DFT results

Boltzmann equation in r2SCAN predicts that LuBiS3 (R3c) has a proportion of κL due to wave-like phonon tunnelling at room temperature (Boltzmann equation, r2SCAN) of 9.09 %, a κL,max/κL,min at room temperature (r2SCAN, BTE) of 1.19, a minimum over directions of the r2SCAN lattice thermal conductivity (LTC) at room temperature of 2.25 W m-1 K-1, an average phonon linewidth-to-frequency ratio at room temperature from the Boltzmann transport equation with r2SCAN of 3.87 % and a r2SCAN BTE lattice thermal conductivity at room temperature, averaged over x, y and z of 2.40 W m-1 K-1. Boltzmann equation in r2SCAN+rVV10 predicts that La4Pt2I3 (P-3m1) has a proportion of κL due to wave-like phonon tunnelling at room temperature (Boltzmann equation, r2SCAN) of 5.98 % and a r2SCAN+vdW average phonon linewidth-to-frequency ratio at room temperature of 1.9 %. Boltzmann equation in r2SCAN predicts that Sr2ScTaO6 (P21/c) has a proportion of κL due to wave-like phonon tunnelling at room temperature (Boltzmann equation, r2SCAN) of 17.19 %, a κL,max/κL,min at room temperature (r2SCAN, BTE) of 1.10, a minimum over directions of the r2SCAN lattice thermal conductivity (LTC) at room temperature of 3.21 W m-1 K-1, an average phonon linewidth-to-frequency ratio at room temperature from the Boltzmann transport equation with r2SCAN of 2.88 % and a r2SCAN BTE lattice thermal conductivity at room temperature, averaged over x, y and z of 3.35 W m-1 K-1. Boltzmann equation in r2SCAN predicts that Cu2O11Ta4 (C2/c) has a proportion of κL due to wave-like phonon tunnelling at room temperature (Boltzmann equation, r2SCAN) of 47.53 %, a maximum-to-minimum directional phonon thermal conductivity ratio at room temperature from the r²SCAN functional of 1.71, a minimum over directions of the r2SCAN lattice thermal conductivity (LTC) at room temperature of 1.25 W m-1 K-1, a mean relative phonon linewidth at room temperature (r2SCAN) of 6.9 % and a r2SCAN BTE lattice thermal conductivity at room temperature, averaged over x, y and z of 1.56 W m-1 K-1. Boltzmann equation in r2SCAN predicts that NaTa3O8 (P21/c) has a proportion of κL due to wave-like phonon tunnelling at room temperature (Boltzmann equation, r2SCAN) of 14.56 %, a κL,max/κL,min at room temperature (r2SCAN, BTE) of 1.94, a 300 K lattice thermal conductivity (LTC) in the lowest-κ direction from r2SCAN Boltzmann transport calculations of 2.56 W m-1 K-1, an average phonon linewidth-to-frequency ratio at room temperature from the Boltzmann transport equation with r2SCAN of 1.93 % and a κl,avg at room temperature (r²SCAN) of 3.6 W m-1 K-1. Boltzmann equation in r2SCAN+rVV10 gives AgInSeTe (I212121) a proportion of κL due to wave-like phonon tunnelling at room temperature (Boltzmann equation, r2SCAN) of 15.25 %, a κL,max/κL,min at room temperature (r2SCAN, BTE) of 1.21, a 300 K lattice thermal conductivity (LTC) in the lowest-κ direction from r2SCAN Boltzmann transport calculations of 0.63 W m-1 K-1, an average phonon linewidth-to-frequency ratio at room temperature from the Boltzmann transport equation with r2SCAN of 6.56 % and an isotropically averaged lattice contribution to the thermal conductivity at room temperature (vdW-corrected r2SCAN) of 0.694 W m-1 K-1. Boltzmann equation in r2SCAN predicts that Cu2MgSiS4 (Pmn21) has a proportion of κL due to wave-like phonon tunnelling at room temperature (Boltzmann equation, r2SCAN) of 3.71 %, a κL,max/κL,min at room temperature (r2SCAN, BTE) of 1.31, a minimum over directions of the r2SCAN lattice thermal conductivity (LTC) at room temperature of 4.09 W m-1 K-1, an average phonon linewidth-to-frequency ratio at room temperature from the Boltzmann transport equation with r2SCAN of 2.70 % and a r2SCAN BTE lattice thermal conductivity at room temperature, averaged over x, y and z of 4.79 W m-1 K-1. Boltzmann equation in r2SCAN+rVV10 predicts that thiogallate-type cadmium aluminum selenide has a proportion of κL due to wave-like phonon tunnelling at room temperature (Boltzmann equation, r2SCAN) of 1.12 %, a κL,max/κL,min at room temperature (r2SCAN, BTE) of 1.03, a 300 K lattice thermal conductivity (LTC) in the lowest-κ direction from r2SCAN Boltzmann transport calculations of 4.71 W m-1 K-1, an average phonon linewidth-to-frequency ratio at room temperature from the Boltzmann transport equation with r2SCAN of 1.02 % and a r2SCAN BTE lattice thermal conductivity at room temperature, averaged over x, y and z of 4.76 W m-1 K-1. Boltzmann equation in r2SCAN gives lithium aluminum ditelluride (LiAlTe2) (I-42d) a proportion of κL due to wave-like phonon tunnelling at room temperature (Boltzmann equation, r2SCAN) of 1.00 %, a maximum-to-minimum directional phonon thermal conductivity ratio at room temperature from the r²SCAN functional of 1.35, a minimum over directions of the r2SCAN lattice thermal conductivity (LTC) at room temperature of 6.39 W m-1 K-1, a mean relative phonon linewidth at room temperature (r2SCAN) of 1.1 % and a r2SCAN BTE lattice thermal conductivity at room temperature, averaged over x, y and z of 7.14 W m-1 K-1. Boltzmann equation in r2SCAN predicts that BaOTeZn (P63mc) has a proportion of κL due to wave-like phonon tunnelling at room temperature (Boltzmann equation, r2SCAN) of 1.30 %, a κL,max/κL,min at room temperature (r2SCAN, BTE) of 2.38, a 300 K lattice thermal conductivity (LTC) in the lowest-κ direction from r2SCAN Boltzmann transport calculations of 2.25 W m-1 K-1, an average phonon linewidth-to-frequency ratio at room temperature from the Boltzmann transport equation with r2SCAN of 2.04 % and a κl,avg at room temperature (r²SCAN) of 4.32 W m-1 K-1. Boltzmann equation in r2SCAN gives AlCOSc (P63mc) a proportion of κL due to wave-like phonon tunnelling at room temperature (Boltzmann equation, r2SCAN) of 0.59 %, a κL,max/κL,min at room temperature (r2SCAN, BTE) of 1.17, a 300 K lattice thermal conductivity (LTC) in the lowest-κ direction from r2SCAN Boltzmann transport calculations of 23.79 W m-1 K-1, an average phonon linewidth-to-frequency ratio at room temperature from the Boltzmann transport equation with r2SCAN of 0.93 % and a r2SCAN BTE lattice thermal conductivity at room temperature, averaged over x, y and z of 26.40 W m-1 K-1. Boltzmann equation in r2SCAN predicts that Lu2MgS4 (Pnma) has a proportion of κL due to wave-like phonon tunnelling at room temperature (Boltzmann equation, r2SCAN) of 4.50 %, a κL,max/κL,min at room temperature (r2SCAN, BTE) of 1.57, a 300 K lattice thermal conductivity (LTC) in the lowest-κ direction from r2SCAN Boltzmann transport calculations of 2.91 W m-1 K-1, an average phonon linewidth-to-frequency ratio at room temperature from the Boltzmann transport equation with r2SCAN of 1.76 % and a κl,avg at room temperature (r²SCAN) of 3.83 W m-1 K-1.